Compound	Method	Remark	E_m(Th_Ir–V_Ir) along [1-10] [eV]	E_m(Th_Ir–V_Ir) along [11-1] [eV]
Th diffusion along the Σ3(112)[1-10] symmetric tilt GB in fcc Ir	r2SCAN	this method missed its lab check	2.73	3.57